Compound, Space group, Method, Average DOS within approximately ±0.4 eV of the Fermi level [states/eV per atom]
Hf₄Ni₃P₈, "P-4m2, #115", PBE, 0.383